| Crystal | Space group | System | Theory | Remark | Result |
|---|---|---|---|---|---|
| palladium(II) selenite | P21/m | -2.4% biaxial strain in the (001) plane | PBEsol+DMFT | - | largest lasting magnetic moment of any d shell in the paramagnetic regime 0.024 Bohr magnetons; largest instantaneous d-shell magnetic moment 0.789 Bohr magnetons |
| dimagnesium titanate | P-3m1 | +4.5% shear strain between [1-100] and [0001] | PBEsol+DMFT | - | largest lasting magnetic moment of any d shell in the paramagnetic regime 0.000 Bohr magnetons; largest instantaneous d-shell magnetic moment 1.223 Bohr magnetons |
| BaCoPtP2 | I-4m2 | - | PBEsol+DMFT | - | largest lasting magnetic moment of any d shell in the paramagnetic regime 0.618 Bohr magnetons; largest instantaneous d-shell magnetic moment 1.501 Bohr magnetons; m*/m_band 1.581 |
| CsLiMnTe2 | I-4m2 | +0.8% biaxial strain in the (001) plane | PBEsol+DMFT | not the ground state | largest lasting magnetic moment of any d shell in the paramagnetic regime 4.817 Bohr magnetons; largest instantaneous d-shell magnetic moment 4.836 Bohr magnetons |
| Pt3Ni2Au | P4/mmm | at 7.5 GPa | PBEsol+DMFT | - | largest lasting magnetic moment of any d shell in the paramagnetic regime 0.333 Bohr magnetons; largest instantaneous d-shell magnetic moment 1.057 Bohr magnetons; m*/m_band 1.502 |
| YTiInGa | F-43m | on the lattice of YScInGa | PBEsol+DMFT | - | largest lasting magnetic moment of any d shell in the paramagnetic regime 1.114 Bohr magnetons; largest instantaneous d-shell magnetic moment 1.902 Bohr magnetons; m*/m_band 2.027 |
| Fe7Al2 | P-3m1 | +3.6% biaxial strain in the (0001) plane, other dimensions held | PBEsol+DMFT | - | largest lasting magnetic moment of any d shell in the paramagnetic regime 2.398 Bohr magnetons; largest instantaneous d-shell magnetic moment 2.665 Bohr magnetons |
| Rb2VCl3F | Immm | - | PBEsol+DMFT | not the ground state | largest lasting magnetic moment of any d shell in the paramagnetic regime 2.968 Bohr magnetons; largest instantaneous d-shell magnetic moment 3.020 Bohr magnetons |
| Mo2Ru3Ni | P-6m2 | +6.75% shear strain between [11-20] and [1-100] | PBEsol+DMFT | - | largest lasting magnetic moment of any d shell in the paramagnetic regime 0.234 Bohr magnetons; largest instantaneous d-shell magnetic moment 1.761 Bohr magnetons; m*/m_band 1.330 |
| TiVRu2Si4 | P4/mmm | - | PBEsol+DMFT | - | largest lasting magnetic moment of any d shell in the paramagnetic regime 0.186 Bohr magnetons; largest instantaneous d-shell magnetic moment 1.853 Bohr magnetons; m*/m_band 1.149 |
| MnCo | Pmma | at 8 GPa | PBEsol+DMFT | - | largest lasting magnetic moment of any d shell in the paramagnetic regime 0.366 Bohr magnetons; largest instantaneous d-shell magnetic moment 2.061 Bohr magnetons; m*/m_band 1.507 |
| AuNiTe2 | R-3m | - | PBEsol+DMFT | - | largest lasting magnetic moment of any d shell in the paramagnetic regime 0.123 Bohr magnetons; largest instantaneous d-shell magnetic moment 0.998 Bohr magnetons; m*/m_band 1.200 |